{"formula": "AsPRb2Se6", "sg": "Imm2", "xc": "optB88-vdW", "remark": "doubtful: the cell and its end members may not have kept one structure", "formation energy referenced to the Immm phases of RbPSe3 and RbAsSe3 [meV/atom]": 1.436}
{"formula": "Co4Ni", "sg": "Immm", "case": "+1.2% biaxial strain parallel to (100)", "xc": "PET-OMat-S (machine-learned potential)", "remark": "without LO-TO splitting", "maximum zone-center phonon frequency (no LO-TO splitting) [1/cm]": 232}